LAK + Boltzmann transport with a constant mean free path gives LaRhSi [P2<sub>1</sub>3] (relaxed using the r2SCAN functional) (remark: the same calculation in r2SCAN missed its lab check) an ordinary weak-field Hall coefficient at 295 K (negative if electron-like) of 10.9 ×10⁻¹⁰ m³/C.

optB88-vdW//rev-vdW-DF2 predicts that the surface dissociation step CH<sub>3</sub>CCCCH<sub>3</sub>* + * → CH<sub>3</sub>CCCCH<sub>2</sub>* + H* on Co/Si-terminated CoSi<sub>2</sub>(110) (remark: the same calculation in rev-vdW-DF2 missed its lab check) has an activation barrier from the adsorbed reactant of 0.65 eV.